Computed values

| formula | space group | method | remark | result |
|---|---|---|---|---|
| orthorhombic magnesium aluminium oxide | No. 63 | r2SCAN0 | - | calculated smallest direct gap 8.778 eV |
| rhombohedral VAg3S3Se | No. 160 | PBEsol | without LO-TO splitting | highest-frequency Γ mode without LO–TO splitting 392 cm⁻¹ |